First-principles data

Mg2EuAs2 in P-3m1
functional: r²SCAN
magnetic moment per atom: 1.40 Bohr magnetons per atom

Fe$_6$ZnGe in P4/mmm, tetragonal, biaxially strained by -0.8% in the (001) plane
functional: GGA-PBEsol
magnetic moment per atom: 1.72 Bohr magnetons per atom